First-principles data

With r²SCAN+rVV10, we obtain for TlMgSbTe3 (space group P21/m) a number of electrons in occupied 6s states per Tl atom of 1.9, a normalized first moment of the occupied Tl 6s projected density of states about the VBM of -4.89 eV, a number of electrons in occupied 6p states per Tl atom of 1.1, a number of electrons in occupied 5s states per Sb atom of 1.9, a normalized first moment of the occupied Sb 5s projected density of states about the VBM of -8.51 eV and a number of electrons in occupied 5p states per Sb atom of 2.7.

With r2SCAN, we obtain for Ta3AlB4 (space group Pmmm, no. 47) an atomic volume of 11 Å³/atom.

Calculations on Nb3PSe3 (space group P6_3/m, no. 176) with r2SCAN yield a mean Bader atomic volume of niobium of 13.9 Å3, a mean Bader atomic volume of phosphorus of 19.3 Å3 and a mean Bader atomic volume of selenium of 26.7 Å3.

With r²SCAN+U, we obtain for Cr2UO6 (space group P-31m, no. 162) an n-type DOS effective mass of 38 mₑ, an effective density of states in the conduction band at room temperature of 6e+21 per cm³, a separation between the lowest conduction band and the next one of the same spin of 0.00 eV, an effective mass of a hole (m*_h) of 5.1 mₑ, an effective hole mass for density of states calculations of 12 mₑ and an effective density of states in the valence band at room temperature of 1.1e+21 per cm³.

With r2SCAN, we obtain for CaMg5Pd6 (space group P2/m, no. 10) a formation energy from the elements of -0.7 eV per atom.

With r²SCAN+rVV10, we obtain for Ba7P3N (space group Cmcm, no. 63) a computed electronic band gap of 0.0 eV.

With r2SCAN, we obtain for Mg9Si5 (space group R-3c) an elastic constant C11 of 139 GPa, an elastic constant C12 of 31.6 GPa, an elastic constant C13 of 19.5 GPa, an elastic constant C33 of 140 GPa, an elastic constant C44 of 28.4 GPa and an elastic constant C14 of 3.0 GPa.

Calculations on ScHf4In5 (space group P4/mmm, no. 123) with r2SCAN yield a principal component of the electric field gradient at the scandium site of 1.17 ×10²¹ V/m², a quadrupole asymmetry parameter for scandium of 0.00, an absolute value of eQV_zz/h at the scandium nucleus of 6.20 MHz and a highest-frequency Sc NQR line of 1.33 MHz.